Computed values

crystal & space group & system & functional & defect formation energy [eV] \\
\hline
Ga$_{2}$Zn$_{3}$Si$_{3}$N$_{8}$ & Cmm2, orthorhombic & v$_\text{N}^{0}$ (next to 1 Ga and 3 Si), 32-atom supercell, elemental reference states & MACE-MPA-0+D3(BJ) (machine-learned potential) & 4.24 \\